First-principles data

Compound & System & Theory & Remark & Core-level shift of N 1s, referenced to N bonded to 2 C and Hf in isolated gas-phase Hf(NEt2)4 [eV] \\
\hline
a-SiO$_{2}$ functionalized with OH at 4.1 groups/nm² & N atom (in C16H41HfN4; bonded to 2 C and Hf; N-C 1.45 to 1.46 Å, N-Hf 2.08 Å; one of 2 alike) of reacted Hf(NEt2)4 (turned into C16H41HfN4 (with H from the slab, on O)), surface concentration Γ = 0.34 nm⁻² & PBEsol ΔSCF on r²SCAN+rVV10 geometries & not checked against measurements; one small patch, and a learned potential made the glass; the surface is metastable, as it has a lower form; other products may be lower & -0.17 \\